DFT results

According to the RPA on formation and cohesion (on r2SCAN's orbitals), Ti6IrGa (Pm-3) has a RPA atomization energy per atom of 5.06 eV/atom.

At the the RPA on formation and cohesion (on r2SCAN's orbitals) level, the sodium aluminum arsenide Na3AlAs2 (Ibam) shows a RPA atomization energy per atom of 2.65 eV/atom.

According to the RPA on formation and cohesion (on r2SCAN's orbitals), ScIn7 intermetallic (P4/mmm) has a RPA atomization energy per atom of 2.77 eV/atom.

According to the RPA on formation and cohesion (on r2SCAN's orbitals), Mg2SrBa3Si4O14 (Cm) has a RPA atomization energy per atom of 5.86 eV/atom and a formation energy E_f at the RPA level of -3.28 eV/atom.

According to the RPA on formation and cohesion (on r2SCAN's orbitals), TiCu4Al (P3m1) has a RPA atomization energy per atom of 3.60 eV/atom.

According to the RPA on formation and cohesion (on r2SCAN's orbitals), L21 SnFeCo2 has a RPA atomization energy per atom of 4.06 eV/atom.

At the the RPA on formation and cohesion (on r2SCAN's orbitals) level, Li2Sr3Sc2O5S2 (I4/mmm) shows a RPA atomization energy per atom of 5.31 eV/atom and a formation energy E_f at the RPA level of -2.95 eV/atom.

According to the RPA on formation and cohesion (on r2SCAN's orbitals), the rhenium carbide Re2C (P63/mmc) has a RPA atomization energy per atom of 7.71 eV/atom and a formation energy E_f at the RPA level of -0.101 eV/atom.

At the the RPA on formation and cohesion (on r2SCAN's orbitals) level, TaNi4Ir (F-43m) shows a RPA atomization energy per atom of 5.68 eV/atom and a formation energy E_f at the RPA level of -0.289 eV/atom.

According to the RPA on formation and cohesion (on r2SCAN's orbitals), HfFe4As2 (P42/mnm) has a RPA atomization energy per atom of 4.44 eV/atom.

According to the RPA on formation and cohesion (on r2SCAN's orbitals), Na6Be8O11 (P-1) has a RPA atomization energy per atom of 4.86 eV/atom and a formation energy E_f at the RPA level of -2.51 eV/atom.

According to the RPA on formation and cohesion (on r2SCAN's orbitals), CaPd7 intermetallic (Fm-3m) has a RPA atomization energy per atom of 3.58 eV/atom and a formation energy E_f at the RPA level of -0.263 eV/atom.